We ran PBE0@PBE on cubic CsF6KSi [F-43m, cubic] and found that its theoretical band gap is 10.19 eV.
We ran GGA-PBEsol on tetragonal BMg2N3Zn [I4/mmm, tetragonal] and found that its theoretical band gap is 0.00 eV.
When V4W3Cr [P4/mmm] is calculated with HSE06, the theoretical band gap is 0.00 eV.
When the (0001) surface plane of rhombohedral Mo2Ti3 [R-3m, rhombohedral] (thickness t = 4.6 Å) is calculated with N12, the theoretical band gap is 0.00 eV.
When the (10-10) surface of La3Pd6Zn2Al [P-3m1] (14.7 Å film) is calculated with HSE06, the theoretical band gap is 0.00 eV.
We ran LDA (VWN) on the (110) surface plane of tetragonal InNbZr2 [P4/mmm, tetragonal] (thickness t = 5.0 Å) and found that its theoretical band gap is 0.00 eV.
When the (101) surface plane of tetragonal F8Fe2Mn [I-42m, tetragonal] (thickness t = 8.7 Å) is calculated with r²SCAN (remark: not the ground state), the theoretical band gap is 0.24 eV.
We ran HSE06 on TaIr2 [I41/amd] and found that its theoretical band gap is 0.00 eV.
We ran r²SCAN on the (100) surface of Mn2Fe3Ni2 [C2/m] (4.9 Å film) (remark: not the ground state) and found that its theoretical band gap is 0.00 eV.
We ran r2SCAN+rVV10 on rhombohedral AuPd2Sn4 [R-3m, rhombohedral] and found that its theoretical band gap is 0.00 eV.
When the (110) surface plane of tetragonal ordered NbW0.8Mo0.2 [P4/mmm, tetragonal] (thickness t = 9.1 Å) is calculated with vdW-DF2, the theoretical band gap is 0.00 eV.
We ran HISS on orthorhombic Hg4MgSeTe4 [Imm2, orthorhombic] and found that its theoretical band gap is 0.60 eV.
We ran GGA-PBEsol on the (001) surface plane of cubic N4OSr8 [F-43m, cubic] (thickness t = 10.8 Å) and found that its theoretical band gap is 0.00 eV.
We ran HSE06 on the (110) surface plane of tetragonal Al2MoRu3 [P4/mmm, tetragonal] (thickness t = 8.4 Å) and found that its theoretical band gap is 0.00 eV.
When the (110) surface plane of orthorhombic CoNbTa [Fmmm, orthorhombic] (thickness t = 6.4 Å) is calculated with HSE12, the theoretical band gap is 0.00 eV.
We ran DSH on monoclinic Al3In2N8Y3 [P2/m, monoclinic] and found that its theoretical band gap is 3.15 eV.
We ran DD-r2SCANH on LuAlHF5 [I4mm] and found that its theoretical band gap is 11.01 eV.
When the (010) surface of Zr2Ti3N5 [Immm] (4.4 Å film) is calculated with HISS, the theoretical band gap is 0.00 eV.
When the (010) surface plane of monoclinic Fr2I5Na3 [C2/m, monoclinic] (thickness t = 4.9 Å) is calculated with HSE06, the theoretical band gap is 4.49 eV.
We ran HSEsol on the (100) surface of K3F2Br [Immm] (4.3 Å film) and found that its theoretical band gap is 5.25 eV.
When the (001) surface plane of monoclinic PtSTe [P2_1/m, monoclinic] (thickness t = 13.4 Å) is calculated with HSE06, the theoretical band gap is 0.00 eV.
We ran N12-SX on the (11-20) surface of FrScSe2 [P63/mmc] (8.0 Å film) and found that its theoretical band gap is 2.78 eV.
When tetragonal Al4Mn [I4/m, tetragonal] is calculated with GGA-PBEsol, the theoretical band gap is 0.00 eV.
When the (001) surface plane of tetragonal Ag2Al [P4/nmm, tetragonal] (thickness t = 12.0 Å) is calculated with r2SCAN+rVV10, the theoretical band gap is 0.00 eV.
When the (110) surface plane of orthorhombic Po2Rb3Se2Ta [Fmm2, orthorhombic] (thickness t = 21.2 Å) is calculated with LDA (remark: doubtful: the cell isn't fully relaxed), the theoretical band gap is 1.39 eV.
We ran r²SCAN on cubic AlMgScY [F-43m, cubic] and found that its theoretical band gap is 0.00 eV.
We ran GGA-PBEsol on the (100) surface plane of tetragonal Br2Cl4Rb2Ti [I4/mmm, tetragonal] (thickness t = 3.6 Å) and found that its theoretical band gap is 2.02 eV.
We ran HSE06 on the (100) surface plane of tetragonal CoSn2 [I4/mcm, tetragonal] (thickness t = 6.3 Å) and found that its theoretical band gap is 0.00 eV.
We ran GGA-PBEsol on the (100) surface of SrMgPdGe2 [I-4m2] (6.4 Å film) and found that its theoretical band gap is 0.00 eV.
When the (100) surface plane of tetragonal GeLaTi [P4/nmm, tetragonal] (thickness t = 6.2 Å) is calculated with HSE12s, the theoretical band gap is 0.00 eV.
When the (10-10) surface of Nb2Ni3Si [P63/mmc] (8.3 Å film) is calculated with GGA-PBEsol, the theoretical band gap is 0.00 eV.
When the (100) surface of HfCo4Ge6 [I-42m] (9.2 Å film) is calculated with HSE06, the theoretical band gap is 0.00 eV.